Calculated properties

crystal & symmetry & system & functional & remark & result \\
\hline
low quartz (SiO2) & - & Se on the O site (Se(O)), defect charge of 0 & DFT (r2SCAN) & - & Bader charge of O (mean over 2 atoms 3.3 Å from the defect's centre) -1.62 e; Bader charge of Si (one atom 3.6 Å from the defect's centre) 3.23 e; Bader charge of O (one atom 3.8 Å from the defect's centre) -1.62 e; Bader charge of Si (one atom 4.5 Å from the defect's centre) 3.23 e; Bader charge of Si (one atom 4.8 Å from the defect's centre) 3.23 e; Bader charge of O (one atom 4.9 Å from the defect's centre) -1.61 e \\
InGaZnO4 & P2/m & O–H complex (O(i)–H(i)), row-ordered Ga/Zn, charge state +1, at the O site coordinated to 1 Ga (1.94 Å) and 3 In (2.21–2.23 Å) & DFT (r2SCAN) & - & Bader charge of O (one atom 2.9 Å from the defect's centre) -1.28 e; Bader charge of Ga (one atom 2.9 Å from the defect's centre) 1.93 e; Bader charge of O (one atom 3.0 Å from the defect's centre) -1.28 e; Bader charge of In (one atom 3.0 Å from the defect's centre) 1.96 e; Bader charge of In (one atom 3.2 Å from the defect's centre) 1.95 e; Bader charge of Zn (one atom 3.2 Å from the defect's centre) 1.32 e \\
amorphous HfO2 bearing 6.7 OH groups per square nanometer & - & O atom (in C5HF6O2; bonded to C, and to Hf of the surface) of reacted hexafluoroacetylacetone (enol) (split into C5HF6O2 (on Hf) and H (on O)), at a coverage of 0.84/nm² & r2SCAN on r2SCAN+rVV10 geometries & one small patch, and a learned potential made the glass; other products may be lower & Bader charge of O (ground state) -1.23 e; Bader charge of O (with the core hole, counting its charge) -0.74 e; adsorbate's gain of Bader electrons with the core hole (which overstates the charge transfer) 0.14 \\
hydroxylated α-Al2O3(0001) surface with 15.3 bridging OH groups per nm² & - & O atom (in a molecule with no bond to the surface; bonded to H and C; accepting 2 H bonds from O, donating an H bond to O) of intact adsorbed EtOH, at a coverage of 0.73/nm² & r2SCAN on r2SCAN+rVV10 geometries & - & Bader charge of O (ground state) -1.24 e; Bader charge of O (with the core hole, counting its charge) -0.73 e; adsorbate's gain of Bader electrons with the core hole (which overstates the charge transfer) 0.13 \\
beta-Ga2O3 & C2/m & vacancy–Sn complex (V(Ga)–Sn(Ga)), charge state -2, at the Ga site coordinated by 4 O at 1.84–1.87 Å & DFT (r2SCAN) & - & Bader charge of O (mean over 2 atoms 2.0 Å from the defect's centre) -1.28 e; Bader charge of O (mean over 4 atoms 2.1 Å from the defect's centre) -1.29 e; Bader charge of Ga (mean over 4 atoms 2.9 Å from the defect's centre) 1.97 e; Bader charge of Ga (mean over 3 atoms 3.4 Å from the defect's centre) 1.91 e; Bader charge of O (mean over 2 atoms 3.8 Å from the defect's centre) -1.27 e; Bader charge of Ga (mean over 2 atoms 5.0 Å from the defect's centre) 1.98 e \\